We ran HSEsol on BiGe₁₅Sb₃₁SeZn₁₆ (space group P1) and found that its density is 5.77 g/cm³.
When a BiCaLu₃O₁₃Si₃(0001) slab (space group P3̄) is calculated with G₀W₀@r2SCAN, with the vacuum from r2SCAN, the ionisation energy by G0W0 is 7.30 eV and the electron affinity by G0W0 is 1.00 eV.
We ran r²SCAN on a CTi₃(0001) slab (space group P3̄m1) and found that its surface energy is 1.99 J/m².
We ran r²SCAN on Ca4Al2Si2O11 (space group C2) and found that its energy of formation is -3.29 eV per atom.